Crystal & Symmetry & System & Functional & Remark & Highest phonon wavenumber at q = 0 (without LO–TO splitting) [cm⁻¹] \\
\hline
MgCd2Se3 & Cmc21 & +1% biaxial strain in the (001) plane & PET-OMAD-S (machine-learned potential) & without LO-TO splitting & 268 \\